β-Si3N4(0001) with 6.0 NH2 and 6.0 NH per nm², reaction N-Hf(NEtMe)3* + N2H4 → N-Hf(NEtMe)2(NHNH2)* + HNEtMe (co-reactant's ligand exchange; following N-H* + Hf(NEtMe)4 → N-Hf(NEtMe)3* + HNEtMe; the grafted Hf is bonded to one NH and one NH2 of the surface), 1.50 nm² cell by r²SCAN+rVV10 (remark: this method missed its lab check on barriers; a higher saddle may lie on the way) → ΔE‡ (from the adsorbed state) 1.08 eV, relative energy of the transition state (zero = separated reactants) 0.23 eV, activation energy of the reverse reaction starting from the adsorbed products 0.60 eV
CsAgCl₃ (I4/mmm, no. 139), cell and coordinates from the r²SCAN meta-GGA by GGA-PBEsol (remark: without dispersion, so weakly bound layers or chains may lie too far apart) → ballistic conductance per unit area across the (001) plane 0.0597 ×10¹⁵ S/m², ballistic conductance per unit area across the (100) plane 0.126 ×10¹⁵ S/m², ballistic conductance per unit area across the (110) plane 0.121 ×10¹⁵ S/m², ballistic conductance per unit area across the (101) plane 0.117 ×10¹⁵ S/m², ballistic conductance per unit area across the (111) plane 0.120 ×10¹⁵ S/m²